TPSS predicts that W$_2$BaK$_2$O$_8$ in R$\bar{3}$m, no. 166 (remark: doubtful: it includes the strain energy of another functional's geometry) has a formation energy per atom of -2.3 eV atom⁻¹. PET-OMAD-S (machine-learned potential) gives MoCuZn2 in P4/mmm a volume per atom of 13 Å³/atom. r²SCAN predicts that KLuSe2 in P-3m1 (-1% biaxial strain in the (10-10) plane) (remark: without LO-TO splitting) has a highest phonon wavenumber at q = 0 (without LO–TO splitting) of 186 1/cm. r²SCAN-L predicts that PdHf$_2$Si$_2$ in Immm, no. 71 (at 4.5 GPa) has an electronic density of states near the Fermi level (within about 0.2 eV) of 0.520 states/eV per atom.